Calculated properties

Task: estimate the HSE06+SOC result for electron carriers in tetragonal Ba3 O5 Ti1 (space group I4/mcm, tetragonal).
Answer: S (600 K, doping 1e+18 cm⁻³) -701 μV/K, S (600 K, doping 1e+19 cm⁻³) -504 μV/K, S (600 K, doping 1e+20 cm⁻³) -309 μV/K and S (600 K, doping 1e+21 cm⁻³) -125 μV/K

Q: What does r2SCAN+SOC give for hole transport in famatinite Cu<sub>3</sub>SbS<sub>4</sub> (remark: The undoped crystal's own electrons and holes change the coefficient by 10 μV/K or more up to 10²¹ per cm³ at 300 K, up to 10²¹ at 600 K and up to 10²¹ at 900 K, and the second set's often at heavier doping and lower temperature too. Those values hang on the overlap, and on giving electrons and holes the same relaxation time. r2SCAN can close a real gap. HSE06 gives these bands a gap of 0.43 eV)?
A: The S (600 K, doping 1e+18 cm⁻³) is 41 μV/K, the S (600 K, doping 1e+19 cm⁻³) is 42 μV/K, the S (600 K, doping 1e+20 cm⁻³) is 52 μV/K and the S (600 K, doping 1e+21 cm⁻³) is 82 μV/K.